{"compound": "In5P4As", "space_group": "R3m", "method": "DFT-r2SCAN", "calculated minimum direct band gap [eV]": 0.713}
{"compound": "Al2NP", "space_group": "R3m", "system": "-0.75% equibiaxial strain in (0001)", "method": "CHGNet 0.3.0 (machine-learned potential)", "remark": "doubtful: it relaxed to a cell whose proportions differ from the given one's by over 8%; without LO-TO splitting", "top zone-centre optical mode [cm^-1]": 440}
{"compound": "Zr3Ge3N8", "space_group": "C2", "method": "DFT-PBEsol", "volume per atom [A^3/atom]": 13}
{"compound": "Föppl-structure LiO", "system": "-0.8% uniaxial deformation along [11-20]", "method": "DFT-PBE", "lowest q = 0 optical phonon frequency ν_opt (minus sign if imaginary) [cm^-1]": 124.7, "direction-averaged optical dielectric constant": 3.164, "directionally averaged long-wavelength refractive index": 1.779}
{"compound": "ordered InP0.375As0.625", "space_group": "Pm", "system": "Pm ordering, 46% unlike pairs", "method": "LAK", "me* [m_e]": 0.06}
{"compound": "NaY2FeO6", "space_group": "R-3", "system": "+1.5% uniaxial strain along [0001]", "method": "DFT-PBEsol", "me* [m_e]": 1.57}
{"compound": "FeLaSi", "space_group": "P4/nmm", "method": "DFT-PBEsol", "volume per atom [A^3/atom]": 19}
{"compound": "SSe5Sn3", "system": "nanosheet, under an in-plane biaxial strain of +2%", "method": "DFT-PBE", "remark": "doubtful", "E_vac − E_VBM [eV]": 6.3}
{"compound": "InGaAl2Sb4", "space_group": "P1", "system": "P1 order with 54% unlike pairs", "method": "PET-OMat-S (machine-learned potential)", "volume per atom [A^3/atom]": 32}
{"compound": "CGe5Pb3Si3", "space_group": "P3m1", "method": "DFT (LDA)", "density of states N(E) averaged over approximately EF ± 0.4 eV [states/eV per atom]": 0.177}
{"compound": "O6Sr2TiZr", "space_group": "P4/mmm", "method": "DFT (LDA)", "volume per atom [A^3/atom]": 13}
{"compound": "ordered Sn1.25Si0.75C", "space_group": "Pm", "method": "DFT-PBE", "heat of formation [eV/atom]": 0.6}